DFT results

[ωB97X-D3(BJ)] gaseous W(CO)4(PMe3)⁺, doublet, cation of: tetracarbonyl(trimethylphosphine)tungsten: shortest W–C bond length (central atom to ligand) = 1.990 Å, longest W(center)–C(ligand) distance = 2.107 Å, d(W–P) = 2.509 Å, smallest carbon–tungsten–carbon angle = 90 deg, largest C–W–C bond angle = 177 deg, smallest angle subtended at tungsten by its carbon and phosphorus neighbours = 89 deg